Simulation summary

Task: estimate the MACE-MPA-0 (machine-learned potential) result for BaAl₂ZrO₆ in #11.
Answer: formation enthalpy -2.99 eV atom⁻¹

Q: What does GGA-PBE give for MgMnZnN₃ in #9?
A: The formation enthalpy is -0.30 eV atom⁻¹.